First-principles data

formula & case & method & remark & ¹⁷O C_Q [MHz] & EFG asymmetry parameter η \\
\hline
amorphous InGaZnO4 (cooled at 270 K/ps) & O atom (bonded to 3 In and 1 Zn; 3.08 Å from the defect) at an O vacancy holding one H (charge +1; as H on metal; the missing O was bonded to 1 In and 2 Zn; nearest metals Zn at 1.8 Å, In at 2.2 Å, Zn at 2.3 Å, In at 2.8 Å and Ga at 3.1 Å) & r²SCAN & such values missed their lab check; a learned potential made the glass; includes a lasting rearrangement of the glass; the sign means little, as η is near 1 & -1.97 & 0.90 \\